Simulation summary

formula, case, method, remark, binding energy to a neighboring Ta vacancy (positive = attractive) [eV], vacancy-mediated migration barrier into an adjacent Ta vacancy [eV], "vacancy-assisted diffusion activation energy measured from the Ta self-diffusion value (difference of migration barriers, less the binding to the vacancy) [eV]"
Ir on Ta's site in amorphous Ta40W35Si25, mean over sites, RPBE on r2SCAN geometries, not checked against measurements; a learned potential made the glass; only 2 sites gave a value; sites were chosen for an easy hop of the host's atom, -0.06, 0.91, 0.13